Compound & System & Functional & Remark & Distance of the departing nitrogen atom from the attacked aluminum atom [Å] & Al(attacked)–O(molecule) distance [Å] & Distance between the attacking molecule's oxygen and the transferring hydrogen [Å] & Distance between the leaving-group nitrogen and the transferring hydrogen [Å] \\
\hline
amorphous Al3O3N & reaction Al-N + H2O → Al-OH + H-N of one molecule with one Al-N bond, at one 1.78 Å bond picked as typical, with the attacked Al bonded to 2 O and 2 N, and the leaving N to 4 Al at angles of 94°, 110° and 116° to the bond, at the transition state & r2SCAN+rVV10 & a learned potential made the glass; other bonds change too; the attacked bond doesn't fully break; a higher saddle may lie on the way & 1.86 & 1.81 & 2.16 & 1.03 \\